Calculated properties

## orthorhombic SrNb5O13 (space group No. 57)
r2SCAN results
N_4d(E_F) of Sr in states/(eV·Sr atom): 0.006
N_4d(E_F) of Nb in states/(eV·Nb atom): 0.37
N_2p(E_F) of O in states/(eV·O atom): 0.019

## monoclinic Y2MgTe4 (space group No. 12)
r2SCAN+rVV10 results
Mg–Te nearest-neighbor distance: 2.91 Å
Y–Te nearest-neighbor distance: 3.02 Å

## trigonal NaInNpCl6 (space group No. 163)
r2SCAN+U results
average Bader volume per Na atom: 9.4 Å^3
average Bader volume per In atom: 32.4 Å^3
average Bader volume per Np atom: 18.5 Å^3
average Bader volume per Cl atom: 36.3 Å^3

## triclinic MgFe11O18 (space group No. 1)
r2SCAN+U results
cell volume per atom: 10 Å^3/atom